Computed values

The recoil ejection of NH2 from the surface of β-Si3N4(0001) with 6.0 NH2 and 6.0 NH per nm² (kick along the outward normal to the group NH2 as a whole, which has 1 N-Si bond to the surface and whose N lies 0.86 Å below the highest atom, 1.50 nm² cell at 0 K, one trajectory after a recoil of 5.573 eV) was studied in r2SCAN molecular dynamics, where its maximum restoring force on NH2 equals 3.94 eV/Å, its NH2 height relative to its initial position at maximum force equals 0.590 angstrom, its NH2 desorption angle, measured from the normal as it comes clear equals 42 °, its translational kinetic energy of NH2 parallel to the surface at the moment of escape equals 0.18 eV, its internal kinetic energy of NH2 at the moment of escape equals 0.05 eV and its E_kin of the slab at the instant the ejected NH2 clears the surface equals 0.33 eV.